DFT results

1. rhombohedral AlLaO3, interstitial H diffusion, charge state +1: r²SCAN (remark: this method missed its lab check) migration barrier (in all three dimensions) 0.21 eV
2. zinc-blende GaAs (space group F-43m), vacancy-assisted diffusion of substitutional Se on As sites, charge state -2: r²SCAN migration barrier (in all three dimensions) 3.15 eV, top of the highest hop in which the guest moves 3.04 eV
3. monoclinic ZnAs2, V_{Zn} migration, path: the easiest: HSE06 on a learned potential's paths migration barrier 1.02 eV
4. AlAs, B migration by the interstitial mechanism, zinc-blende, charge -1: RPA+ on HSE06's orbitals migration barrier (in all three dimensions) 0.41 eV
5. ZnTe (space group F-43m), Ge migration by the interstitial mechanism, zinc-blende, charge 0: r²SCAN (remark: The lowest form's or the saddle's largest moves, in the smaller cell and then in HSE06, add up to over 0.8 Å, so HSE06's value is less sure) migration barrier (in all three dimensions) 0.45 eV
6. zinc-blende BN, interstitial Ga diffusion, charge state +1: RPA+ on HSE06's orbitals (remark: this method missed its lab check) migration barrier (in all three dimensions) 5.54 eV
7. V2MgO5 (space group Cmcm), Vac_{Mg} migration, ion charge: 2, path: the easiest: r2SCAN+U on a learned potential's paths migration barrier 0.93 eV
8. diamond-cubic Si, interstitial O diffusion, charge state 0: HSE (remark: At the highest saddle the closed shell isn't the lowest electronic state; In earlier runs, with structures that HSE06 relaxed itself, its barrier was 2.77 eV, so r2SCAN's may not suit this or the later methods) migration barrier (in all three dimensions) 2.87 eV
9. ZnS, Ta migration by the interstitial mechanism, zinc-blende, charge +4, unpaired electrons: 1: r²SCAN (remark: In r2SCAN a form with the displaced host atom further from the guest, or the host further rearranged, lies up to 0.2 eV below the lowest compact form; this method missed its lab check) migration barrier (in all three dimensions) 1.05 eV
10. ordered ferroelectric ZrHfO4, interstitial In diffusion, charge state +1: r²SCAN (remark: this method missed its lab check) migration barrier (along [1 0 0]) 1.41 eV
11. anatase TiO2 (space group I4_1/amd), vacancy-assisted diffusion of substitutional Ga on Ti sites, charge state -5: HSE (remark: The guest and the vacancy have formal charges of one sign, so they may repel, and be kept together only by the definition) migration barrier (along [0 1 0]) 2.12 eV, top of the highest hop in which the guest moves 2.00 eV
12. SiO2 (space group P3221), Zn migration by the interstitial mechanism, α-quartz, charge 0: HSE migration barrier (along [0 0 1]) 0.09 eV
13. hexagonal La2O3, interstitial Cl diffusion, charge state -1: r²SCAN (remark: In r2SCAN a form with the displaced host atom further from the guest, or the host further rearranged, lies up to 0.4 eV below the lowest compact form; this method missed its lab check) migration barrier (within the (0 0 1) plane) 0.95 eV
14. zinc-blende BAs (space group F-43m), interstitial Ti diffusion, charge state +1, unpaired electrons: 3: r²SCAN (remark: If the spin changes on the way, to 1 unpaired electrons, the barrier in r2SCAN could be as low as 2.75 eV; If the spin changes on the way, to 1 unpaired electrons, the barrier in HSE06 could be as low as 2.76 eV) migration barrier (in all three dimensions) 3.35 eV
15. fluorite-type CaF2, interstitial B diffusion, charge state +3: RPA+ on HSE06's orbitals (remark: 1 of the search's elastic bands or relaxations gave no result, which could hide a lower path; this method missed its lab check) migration barrier (in all three dimensions) 0.88 eV
16. ordered zinc-blende GaInAs2, interstitial N diffusion, charge state 0, unpaired electrons: 1: RPA+ on HSE06's orbitals (remark: In r2SCAN, at the highest saddle, a mostly filled level lies 0.45 eV above the host's conduction edge, so with that method's gap the defect may not hold this charge there; The program warned of gap_may_close and lost_moment) migration barrier (within the (0 0 1) plane) 0.78 eV
17. Ga5V6 (space group P6_3/mmc), interstitial vanadium diffusion, path: the easiest: r2SCAN on a learned potential's paths migration barrier 2.24 eV
18. wurtzite AlN (space group P6_3mc), interstitial Ti diffusion, charge state +2, unpaired electrons: 2: r²SCAN (remark: r2SCAN's barrier changed by +0.32 eV from the smaller supercell to the larger, so it may not be converged in the cell's size; The lowest form's or the saddle's largest moves, in the smaller cell and then in HSE06, add up to over 0.8 Å, so HSE06's value is less sure) migration barrier (within the (0 0 1) plane) 2.31 eV, upper bound on the migration barrier (in all three dimensions) 2.58 eV
19. MoS2 (space group P63/mmc), Si migration by the interstitial mechanism, bulk 2H, charge 0: r²SCAN migration barrier (within the (0 0 1) plane) 0.81 eV, upper bound on the migration barrier (in all three dimensions) 2.47 eV
20. Y2O3, Si migration by the interstitial mechanism, bixbyite, charge +4: HSE (remark: this method missed its lab check) migration barrier (in all three dimensions) 3.18 eV
21. β-Si3N4, interstitial S diffusion, charge state 0: r²SCAN (remark: this method missed its lab check) migration barrier (along [0 0 1]) 0.77 eV
22. monoclinic ZrO2 (space group P2_1/c), interstitial Si diffusion, charge state +4: r²SCAN migration barrier (within the (1 0 0) plane) 2.27 eV, upper bound on the migration barrier (in all three dimensions) 3.22 eV
23. orthorhombic TiLaO3, interstitial O diffusion, ion charge: -2, path: the easiest: r2SCAN+U on a learned potential's paths migration barrier 0.24 eV
24. zinc-blende GaP, interstitial Al diffusion, charge state +3: CCSD(T) embedded in RPA+ (remark: The region's orbitals weren't clearly set apart from the rest in both structures, so the two regions may not be alike) migration barrier (in all three dimensions) 1.16 eV
25. rock-salt MgO, interstitial B diffusion, charge state -1, unpaired electrons: 2: RPA+ on r2SCAN's orbitals (remark: this method missed its lab check) migration barrier (in all three dimensions) 2.98 eV
26. CsCl-type CsCl, V_{Cs} migration, charge state -1: HSE (remark: not checked against measurements) migration barrier (one hop, over the shortest distance, 4.14 Å) 0.33 eV
27. SrBiO3 (space group P21/c), Sr migration by the vacancy mechanism, charge: 2, path: the easiest: HSE06 on a learned potential's paths migration barrier 1.90 eV
28. Al2O3, P migration by the interstitial mechanism, corundum, charge +5: RPA+ on HSE06's orbitals (remark: r2SCAN's barrier changed by +0.91 eV from the smaller supercell to the larger, so it may not be converged in the cell's size; r2SCAN's value in the smaller cell, where this and the later corrections are taken, differs from the larger cell's by 0.93 eV; this method missed its lab check) migration barrier (in all three dimensions) 3.83 eV
29. 4H-SiC, interstitial F diffusion, charge state -1: CCSD(T) embedded in RPA+ (remark: The region's orbitals weren't clearly set apart from the rest in both structures, so the two regions may not be alike; this method missed its lab check) migration barrier (within the (0 0 1) plane) 2.68 eV
30. zinc-blende InP, interstitial vanadium diffusion, charge state +2, unpaired electrons: 3: CCSD(T) embedded in RPA+ migration barrier (in all three dimensions) 1.00 eV
31. bixbyite Sc2O3 (space group Ia-3), interstitial S diffusion, charge state +2: HSE migration barrier (in all three dimensions) 1.32 eV
32. GaSb, Na migration by the interstitial mechanism, zinc-blende, charge +1: HSE migration barrier (in all three dimensions) 0.93 eV